NaIn3As2S2 (P-4m2) was studied in BEEF-vdW, where its ΔE_f equals -0.56 eV per atom.